DFT results

With r2SCAN+rVV10, we obtain for Hg1 Mg6 S6 Se1 (No. 160) a CBM effective mass of 0.28 m₀. With r2SCAN, we obtain for Al1 In1 O2 (No. 107) (uniaxially strained by +2% along [110]) a strain energy E_s of 5.093 meV/atom and a σ (uniaxial, tension positive) of 5.394 GPa.